Simulation summary

| Compound | Space group | Method | Result |
|---|---|---|---|
| Zr12AuIn3 | P4/mmm, tetragonal | r2SCAN | permittivity at 633 nm (ε1) -6.2; permittivity at 633 nm (ε2) 20 |
| Pt2Ga | Pmma, orthorhombic | r2SCAN | absorption of a small sphere in water (400 to 700 nm) 12 μm²/μm³; absorption of a small sphere in water (700 to 1350 nm) 2.4 μm²/μm³ |